Computed values

Hf3Zr3CoAlIn (space group P-6); mBEEF; ΔHf -0.3 eV per atom
Li2TeCl6 (space group P-31m), sheet, 1L nanosheet; rVV10; calculated minimum direct band gap 3.021 eV